Simulation summary

Ag3CdSnZn3 (Pmm2) by rev-vdW-DF2 (remark: doubtful: the k-mesh, or the interpolation on it, may be too coarse) => DOS within ~0.2 eV of EF 0.306 states/eV per atom